hexagonal La2O3 (space group P-3m1) by r²SCAN -> static dielectric constant 26.1; vs measured: static permittivity = 30 (approximate)
CaH₄O₂Br₂ (space group C2/m, no. 12) by GGA-PBEsol -> static dielectric constant 4.5
Rb2InScS4 (space group P2/m) by r²SCAN -> static dielectric constant 13.5
Ca₂Ga₂Al₂Se₃S₅ (space group P1, no. 1) by r²SCAN -> static dielectric constant 9.3
BaPBiO6 (space group P312) by r2SCAN+D3(BJ)-ATM -> static dielectric constant 12.2
ordered Mg₀.₂Zn₀.₈S (space group I4̄, no. 82), on the lattice of MgZn4Se5 by r²SCAN -> static dielectric constant 10.5
CsTiO₆I (space group P312, no. 149) by r2SCAN+D3(BJ) -> static dielectric constant 9.3
Sr₂SnO₂SeS (space group Cm, no. 8), +1% biaxial strain in the (100) plane by r²SCAN -> static dielectric constant 19.5
Ba₂GeO₄ (space group I4/mmm, no. 139) by r²SCAN -> static dielectric constant 34.9
Mg₂AgGaSe₄ (space group I4̄2m, no. 121), +2.25% shear strain between [100] and [001] by r²SCAN -> static dielectric constant 8.0
Ba₂La₄SO₇ (space group R3m, no. 160) by r²SCAN -> static dielectric constant 21.8
CsIrSe₂ (space group P3̄m1, no. 164), on the lattice of CsIrS2 by GGA-PBEsol (remark: doubtful) -> static dielectric constant 13.1
TiSiO₄ (space group Cmmm, no. 65) by N12 (remark: doubtful) -> static dielectric constant 310.0; vs measured: Ti0.5Si0.5O2 (alloy): static permittivity = 23 (sol-gel film calcined at 600 C, 0.5 kHz to 13 MHz, approximate)
NaLiCdSiS₂Se₂ (space group P1, no. 1) by GGA-PBEsol -> static dielectric constant 8.3
Zn2PN3 (space group Cmc21), -1% uniaxial strain along [100] by r²SCAN -> static dielectric constant 10.3
NaH₂SI (space group Pmma, no. 51) by GGA-PBEsol -> static dielectric constant 5.9